| Compound | Symmetry | System | Theory | Result |
|---|---|---|---|---|
| GaAs | F-43m | recoiling As atom, bonded to 4 Ga, 144-atom cell at 0 K, kicked along [-0.2 -1 -0.57], 29° from pointing at a bonded neighbour, on a line that passes 1.2 Å from the Ga atom 2.1 Å ahead, one trajectory after a recoil of 22.6 eV | r2SCAN molecular dynamics | distance between the recoiling atom and its original site 5.76 fs into the recoil 0.44 angstrom; distance between the recoiling atom and its original site 8.83 fs into the recoil 0.66 angstrom; distance between the recoiling atom and its original site 12.08 fs into the recoil 0.88 angstrom; distance between the recoiling atom and its original site 17.65 fs into the recoil 1.20 angstrom; distance between the recoiling atom and its original site 26.4 fs into the recoil 1.60 angstrom; distance between the recoiling atom and its original site 40.6 fs into the recoil 2.19 angstrom |
| Si3N4 | - | recoiling N atom, β-Si3N4 structure, off the threefold axes, bonded to 3 Si, 182-atom cell at 0 K, kicked about 3° off the line of one of its bonds, away from that neighbour, 54° from pointing at a bonded neighbour, 93° from the c axis, on a line that passes 0.2 Å from the N atom 4.2 Å ahead, one trajectory after a recoil of 20.6 eV | r2SCAN molecular dynamics | distance between the recoiling atom and its original site 25.78 fs into the recoil 2.51 angstrom; distance between the recoiling atom and its original site 38.85 fs into the recoil 3.19 angstrom; distance between the recoiling atom and its original site 59.57 fs into the recoil 3.72 angstrom; distance between the recoiling atom and its original site 87.08 fs into the recoil 4.33 angstrom; distance between the recoiling atom and its original site 132.52 fs into the recoil 3.76 angstrom; distance between the recoiling atom and its original site 195.56 fs into the recoil 3.62 angstrom |